{"formula": "a-InGaZnO4 obtained at a quenching rate of 3 K ps⁻¹", "case": "O atom (bonded to 3 Ga; 3.73 Å from the defect) at interstitial H (charge -1; as a hydroxyl; nearest metals Ga at 2.4 Å, Zn at 2.5 Å, Ga at 2.5 Å, Zn at 2.7 Å and Zn at 2.8 Å)", "xc": "HSE06 on r2SCAN geometries", "remark": "such values missed their lab check; a learned potential made the glass; it may ionize in a larger cell; metals trap two of the electrons, and in HSE06 such forms are almost never as stable as charge +1; includes a lasting rearrangement of the glass", "nuclear quadrupole coupling constant C_Q of ¹⁷O [MHz]": 5.45}